DFT results

Compound & Space group & Theory & Result \\
\hline
La3IrGa3Sn2 & P-62m & r2SCAN meta-GGA & occupation n_4s per Ga atom 1.2; Ga 4s-band center vs. EF (occupied states) -6.52 eV; occupation n_4p per Ga atom 2.0; Ga 4p-band center vs. EF (occupied states) -3.17 eV; occupation n_5s per Sn atom 1.3; Sn 5s-band center vs. EF (occupied states) -7.41 eV \\
orthorhombic MoB2O6 & #72 & r2SCAN meta-GGA & band-gap shift per unit pressure -9.7 meV/GPa; calculated dE_g/d ln V 0.59 eV; calculated volume deformation potential of the minimum direct band gap 0.55 eV; bulk modulus (K) 60.9 GPa \\
orthorhombic UNd2Se5 & #62 & r²SCAN+rVV10 & max. spin moment in a sphere (excl. 4f moments) 1.95 μB; average spin splitting in the highest 1 eV of occupied states 0.009 eV; splitting between spin-up and spin-down bands averaged over the bottom 1 eV of empty states 0.006 eV; energy of the lowest competing magnetic order relative to the lowest altermagnetic order 0.3 meV per magnetic atom \\
orthorhombic Al4Mn2Si5O18 & #66 & HSE06 hybrid DFT & calculated smallest direct gap 5.32 eV \\